Simulation summary

CrN (chromium(III) nitride) in I4/mmm, -4.5% biaxial strain in the (001) plane, other dimensions held / PBEsol (remark: doubtful) / total energy per atom referenced to zero strain: 91.13 meV per atom
cubic perovskite BaMoO3 in Pm-3m, +2% biaxial strain in the (110) plane / PBEsol / total energy per atom referenced to zero strain: 10.06 meV per atom / mean biaxial stress (tension positive): 6.288 GPa
BaMnO5Y2 in Immm, -0.8% uniaxial strain along [100] / PET-OMat-S (machine-learned potential) / total energy per atom referenced to zero strain: 0.574 meV per atom / applied uniaxial stress (σ > 0 for tension): -1.503 GPa
cubic SrTiO3 in Pm-3m, +4.5% biaxial strain in the (001) plane, other dimensions held / PET-OMAD-S (machine-learned potential) / total energy per atom referenced to zero strain: 55.39 meV per atom / mean biaxial stress (tension positive): 15.02 GPa
Ga2O6ScY in P-3m1, -3% biaxial strain in the (10-10) plane / CHGNet 0.3.0 (machine-learned potential) / total energy per atom referenced to zero strain: 14.60 meV per atom / mean biaxial stress (tension positive): -6.587 GPa
chalcopyrite copper gallium ditelluride in I-42d, -0.8% biaxial strain in the (001) plane / PET-OMAD-S (machine-learned potential) / total energy per atom referenced to zero strain: 0.669 meV per atom / mean biaxial stress (tension positive): -0.504 GPa
GeO4Si in Cmmm, +4.5% shear strain between [001] and [010] / LDA / total energy per atom referenced to zero strain: 8.942 meV per atom / shear stress τ: 7.587 GPa
La4OS5 in Cm, -2.4% biaxial strain in the (001) plane / SevenNet-0+D3(BJ) (machine-learned potential) / total energy per atom referenced to zero strain: 6.573 meV per atom / mean biaxial stress (tension positive): -1.892 GPa
delta-tungsten mononitride, +2.4% uniaxial strain along [1-100] / PBE (remark: doubtful) / total energy per atom referenced to zero strain: 9.384 meV per atom
MoW in Cmmm, -2% biaxial strain in the (100) plane / PET-OMat-S (machine-learned potential) / total energy per atom referenced to zero strain: 21.51 meV per atom / mean biaxial stress (tension positive): -11.00 GPa
AlAs2Ga2P in Imm2, -1.2% uniaxial strain along [001] / PBE / total energy per atom referenced to zero strain: 0.836 meV per atom / applied uniaxial stress (σ > 0 for tension): -0.928 GPa
H2Mg4O5 in P-3m1, +0.5% uniaxial strain along [1-100] / PET-OMAD-S+D3(BJ) (machine-learned potential) / total energy per atom referenced to zero strain: 0.171 meV per atom / applied uniaxial stress (σ > 0 for tension): 1.303 GPa
SSe6TeZr4 in P3m1, +1% biaxial strain in the (0001) plane, other dimensions held / GFN1-xTB (tight binding) (remark: doubtful: it relaxed to a cell whose proportions differ from the given one's by over 8%) / total energy per atom referenced to zero strain: 1.667 meV per atom / mean biaxial stress (tension positive): 1.061 GPa
BaBi2Mg2 in P-3m1, +3% biaxial strain in the (0001) plane / PBE+D3(BJ) / total energy per atom referenced to zero strain: 12.48 meV per atom / mean biaxial stress (tension positive): 1.921 GPa
Cd2HgTe3 in P3m1, +1.5% shear strain between [1-100] and [11-20] / MACE-MPA-0 (machine-learned potential) / total energy per atom referenced to zero strain: 0.386 meV per atom / shear stress τ: 0.224 GPa
C5Si4Sn in R3m, +1.5% biaxial strain in the (10-10) plane, other dimensions held / PET-MAD-S 1.6 (machine-learned potential) / total energy per atom referenced to zero strain: 8.003 meV per atom / mean biaxial stress (tension positive): 7.216 GPa
BaSb2O6 (barium metaantimonate) in P-31m, +1.6% biaxial strain in the (0001) plane, other dimensions held / PBEsol / total energy per atom referenced to zero strain: 7.090 meV per atom / mean biaxial stress (tension positive): 4.473 GPa
SSeSn in Cm, +1.2% biaxial strain in the (100) plane / PBE+D3(BJ) / total energy per atom referenced to zero strain: 1.513 meV per atom / mean biaxial stress (tension positive): 0.837 GPa
PtAgCu2 in P2/m, -1% biaxial strain in the (001) plane / SevenNet-0 (machine-learned potential) / total energy per atom referenced to zero strain: 2.600 meV per atom / mean biaxial stress (tension positive): -2.965 GPa
Co2FePt in Cm, +0.75% uniaxial strain along [001] / EAM (force field) / total energy per atom referenced to zero strain: 0.449 meV per atom / applied uniaxial stress (σ > 0 for tension): 1.650 GPa
Ge7Si in Amm2, +2.4% shear strain between [100] and [010] / GFN1-xTB (tight binding) / total energy per atom referenced to zero strain: 1.205 meV per atom / shear stress τ: 0.669 GPa
beta-trisilicon tetranitride, +2.4% biaxial strain in the (0001) plane / LDA / total energy per atom referenced to zero strain: 19.99 meV per atom / mean biaxial stress (tension positive): 12.98 GPa
Co3Cu3Sn2 in Pmm2, -2.25% uniaxial strain along [010], other dimensions held / MACE-MPA-0 (machine-learned potential) / total energy per atom referenced to zero strain: 4.344 meV per atom / applied uniaxial stress (σ > 0 for tension): -4.772 GPa
FH4N phase I, +1% biaxial strain in the (0001) plane / PET-OMat-S (machine-learned potential) / total energy per atom referenced to zero strain: 0.240 meV per atom / mean biaxial stress (tension positive): 0.386 GPa
GeO8Sn3 in Cmmm, -1% uniaxial strain along [010] / rigid-ion Morse (force field) / total energy per atom referenced to zero strain: 1.541 meV per atom / applied uniaxial stress (σ > 0 for tension): -4.432 GPa
CrOBr (chromium oxide bromide), nanosheet, +1.5% biaxial strain in its plane / PET-OMat-S (machine-learned potential) / total energy per atom referenced to zero strain: 4.801 meV per atom / avg. in-plane σ2D (tension > 0): 2.259 N/m
Ruddlesden-Popper Ba3S7Zr2 in I4/mmm, -0.8% biaxial strain in the (001) plane / PET-MAD-S 1.6 (machine-learned potential) / total energy per atom referenced to zero strain: 1.530 meV per atom / mean biaxial stress (tension positive): -1.155 GPa
Ba2O6SnZr in P4/mmm, -3% uniaxial strain along [001] / PBEsol / total energy per atom referenced to zero strain: 12.27 meV per atom / applied uniaxial stress (σ > 0 for tension): -9.238 GPa
FeMgO2 in R-3m, +1% uniaxial strain along [1-100] / PET-OMat-S (machine-learned potential) / total energy per atom referenced to zero strain: 0.097 meV per atom / applied uniaxial stress (σ > 0 for tension): 1.222 GPa
MoNbO8Ti2 in C2/m, -2% biaxial strain in the (010) plane / SevenNet-0 (machine-learned potential) / total energy per atom referenced to zero strain: 8.419 meV per atom / mean biaxial stress (tension positive): -5.896 GPa
Al5As6Ga in Pmm2, -1% uniaxial strain along [010] / GFN1-xTB (tight binding) / total energy per atom referenced to zero strain: 0.556 meV per atom / applied uniaxial stress (σ > 0 for tension): -0.814 GPa
Cd3Pd in Pm-3m, -1.5% uniaxial strain along [001] / PET-OMAD-S (machine-learned potential) / total energy per atom referenced to zero strain: 0.328 meV per atom / applied uniaxial stress (σ > 0 for tension): -0.306 GPa